compound, space group, case, theory, remark, result, measured
BaNa2La, P4/mmm, -, PET-OMAD-S (machine-learned potential), -, lowest optical phonon frequency at Γ (imaginary shown as negative) 29.26 cm⁻¹, -
WAlS4, "Cmmm, No. 65", shear strain of +5.4% between the [100] and [001] directions, optPBE-vdW, -, lowest optical phonon frequency at Γ (imaginary shown as negative) -141.4 cm⁻¹, -
YGaOSe2, "P4/nmm, No. 129", constrained to the YInOSe2 lattice, DFT-PBEsol, -, lowest optical phonon frequency at Γ (imaginary shown as negative) -118.8 cm⁻¹, -
rock-salt InP, Fm-3m, -1% biaxial strain in the (110) plane, GFN1-xTB (tight binding), -, lowest optical phonon frequency at Γ (imaginary shown as negative) 235.2 cm⁻¹, -
GeSSe, "Pmn21, No. 31", -, rev-vdW-DF2, -, lowest optical phonon frequency at Γ (imaginary shown as negative) 27.84 cm⁻¹, -
ZnCd5S4Se2, "Cm, No. 8", -, DFT-PBEsol, -, lowest optical phonon frequency at Γ (imaginary shown as negative) 36.46 cm⁻¹, -
Ag2AsS3, "Imm2, No. 44", (100) in-plane biaxial strain of -3%, DFT-PBEsol, -, lowest optical phonon frequency at Γ (imaginary shown as negative) 37.89 cm⁻¹, -
TaPt2, "Cmcm, No. 63", -, DFT-PBEsol, -, lowest optical phonon frequency at Γ (imaginary shown as negative) 60.85 cm⁻¹, -
Ge2BiSbTe5, Cm, -, DFT (r2SCAN), -, lowest optical phonon frequency at Γ (imaginary shown as negative) -63.76 cm⁻¹, -
orthorhombic B19 nitinol, -, -, HISS, -, lowest optical phonon frequency at Γ (imaginary shown as negative) 97.53 cm⁻¹, -
ordered Na0.8K0.2H, "R-3m, No. 166", -, DFT (r2SCAN), -, "lowest optical phonon frequency at Γ (imaginary shown as negative) 69.17 cm⁻¹; relative permittivity ε_r (electronic contribution, averaged over directions) 2.845; direction-averaged n(0) 1.687; birefringence (n_e − n_o) 0.000", -
Ag2B2SeTe3, "C2, No. 5", -, MACE-MPA-0 (machine-learned potential), -, lowest optical phonon frequency at Γ (imaginary shown as negative) 28.39 cm⁻¹, -
ordered CrS1.5Se0.5, "P3m1, No. 156", at a pressure of 4 GPa, rVV10, -, lowest optical phonon frequency at Γ (imaginary shown as negative) 39.16 cm⁻¹, -
ordered W0.5Mo0.5O3, "R3m, No. 160", -, revPBE0, -, lowest optical phonon frequency at Γ (imaginary shown as negative) 43.61 cm⁻¹, -
Si3CSn2, "Imm2, No. 44", -, HSE03, -, lowest optical phonon frequency at Γ (imaginary shown as negative) 63.14 cm⁻¹, -
platinum digermanide, "Fm-3m, No. 225", -, DFT-PBEsol, -, lowest optical phonon frequency at Γ (imaginary shown as negative) 164.7 cm⁻¹, -
TiNbP2, "P-3m1, No. 164", constrained to the TiWP2 lattice, MACE-MPA-0 (machine-learned potential), -, lowest optical phonon frequency at Γ (imaginary shown as negative) 216.7 cm⁻¹, -
ZrMn2O6, "P-31m, No. 162", at a pressure of 5 GPa, DFT-PBEsol, not the ground state, lowest optical phonon frequency at Γ (imaginary shown as negative) 201.0 cm⁻¹, -
CaIr3B, "Pm-3m, No. 221", -, hybrid DFT (HSE06), -, lowest optical phonon frequency at Γ (imaginary shown as negative) 81.03 cm⁻¹, -
gallium nitride, "R3m, No. 160", (0001) in-plane biaxial strain of -1.6%, DFT (r2SCAN), -, "lowest optical phonon frequency at Γ (imaginary shown as negative) 89.14 cm⁻¹; relative permittivity ε_r (electronic contribution, averaged over directions) 5.383; direction-averaged n(0) 2.320; birefringence (n_e − n_o) 0.049", "unstrained GaN (hexagonal, P63mc): electronic permittivity = 5.35 (298 K), refractive index = 2.4"
ordered Hf0.5Ti0.5Au, "P4mm, No. 99", at a pressure of 10 GPa, DFT (r2SCAN), -, lowest optical phonon frequency at Γ (imaginary shown as negative) 110.0 cm⁻¹, -
hexagonal dicobalt germanide, "P63/mmc, No. 194", -, DFT (r2SCAN), -, lowest optical phonon frequency at Γ (imaginary shown as negative) 80.47 cm⁻¹, -
ordered TaSi0.5Ge0.5, "Amm2, No. 38", -, DFT-PBEsol, -, lowest optical phonon frequency at Γ (imaginary shown as negative) 108.7 cm⁻¹, -
WNi3In2, "P4/mmm, No. 123", constrained to the WNi3Mg2 lattice, hybrid DFT (HSE06), -, lowest optical phonon frequency at Γ (imaginary shown as negative) 86.64 cm⁻¹, -
PtAg3, Pm-3m, -, WC, -, lowest optical phonon frequency at Γ (imaginary shown as negative) 114.6 cm⁻¹, -
Zr3Co2In3, "P-62m, No. 189", -, DFT-PBEsol, -, lowest optical phonon frequency at Γ (imaginary shown as negative) 91.39 cm⁻¹, -
NaLu2NbO6, "R3, No. 146", -, DFT (r2SCAN), -, "lowest optical phonon frequency at Γ (imaginary shown as negative) 106.5 cm⁻¹; relative permittivity ε_r (electronic contribution, averaged over directions) 3.954; direction-averaged n(0) 1.988; birefringence (n_e − n_o) -0.054", -
NbAgCo4, F-43m, -, hybrid DFT (HSE06), "doubtful: the run may have ended in a false, metastable or unconverged electronic or spin state", lowest optical phonon frequency at Γ (imaginary shown as negative) -233.5 cm⁻¹, -
InAl3P2SbAs, "Amm2, No. 38", at a pressure of 6 GPa, PET-MAD-S 1.6 (machine-learned potential), -, lowest optical phonon frequency at Γ (imaginary shown as negative) 26.19 cm⁻¹, -
K2NiF4-type Ca2SiO4, I4/mmm, +2% biaxial strain in the (100) plane, DFT (r2SCAN), -, "lowest optical phonon frequency at Γ (imaginary shown as negative) 190.7 cm⁻¹; relative permittivity ε_r (electronic contribution, averaged over directions) 3.497; direction-averaged n(0) 1.870", "unstrained Ca2SiO4 (larnite): refractive index = 1.715 (at 589 nm, single tabulated value)"
ordered In0.25Al0.75Bi, "P3m1, No. 156", constrained to the InAl3Sb4 lattice, rev-vdW-DF2, -, lowest optical phonon frequency at Γ (imaginary shown as negative) 14.76 cm⁻¹, -
CdInAlTe4, "I-4, No. 82", constrained to the ZnInAlTe4 lattice, DFT (r2SCAN), -, lowest optical phonon frequency at Γ (imaginary shown as negative) 50.68 cm⁻¹, -